Calculated properties

Q: What does r2SCAN give for Al dissolved in TaN (tantalum(III) nitride) (space group P-6m2, hexagonal) (element-rich limits at μi = μi(pure element) or where a vacancy formation energy reaches zero, other compounds neglected) (remark: not checked against measurements)?
A: The Q_int (equilibrium, Ta-rich, from the most stable site) is 9.66 eV and the Q_int (equilibrium, N-rich, from the most stable site) is 12.32 eV.

Q: What does optB86b-vdW on r2SCAN geometries give for Al dissolved in Ti5Si3 (pentatitanium trisilicide) (space group P63/mcm, hexagonal) (element-rich limits at μi = μi(pure element) or where a vacancy formation energy reaches zero, other compounds neglected) (remark: not checked against measurements)?
A: The Q_int (equilibrium, Ti-rich, from the most stable site) is 3.52 eV and the Q_int (equilibrium, Si-rich, from the most stable site) is 2.88 eV.

Q: What does r2SCAN give for Mo dissolved in W2C (tungsten hemicarbide) (space group P-31m, trigonal) (element-rich limits at μi = μi(pure element) or where a vacancy formation energy reaches zero, other compounds neglected) (remark: not checked against measurements)?
A: The Q_int (equilibrium, W-rich, from the most stable site) is 6.98 eV and the Q_int (equilibrium, C-rich, from the most stable site) is 7.02 eV.

Task: estimate the r2SCAN result for Mo dissolved in Ti2N (dititanium nitride) (space group P42/mnm, tetragonal) (element-rich limits at μi = μi(pure element) or where a vacancy formation energy reaches zero, other compounds neglected) (remark: not checked against measurements; a lower, disordered structure isn't counted; this route is in doubt).
Answer: Q_int (equilibrium, Ti-rich, from the most stable site) 5.13 eV and Q_int (equilibrium, N-rich, from the most stable site) 7.33 eV

Q: What does RPBE on r2SCAN geometries give for Sn dissolved in CoSi2 (cobalt disilicide) (space group Fm-3m, cubic) (element-rich limits at μi = μi(pure element) or where a vacancy formation energy reaches zero, other compounds neglected) (remark: not checked against measurements)?
A: The Q_int (equilibrium, Co-rich, from the most stable site) is 4.45 eV and the Q_int (equilibrium, Si-rich, from the most stable site) is 3.83 eV.

Q: What does optB86b-vdW on r2SCAN geometries give for dissolved Ti in WN (space group Pm-3m) (rich limits set by the pure elements or spontaneous vacancies, ignoring other compounds) (remark: not checked against measurements; this route is in doubt)?
A: The Q_int (equilibrium, W-rich, from the most stable site) is 6.16 eV and the Q_int (equilibrium, N-rich, from the most stable site) is 6.16 eV.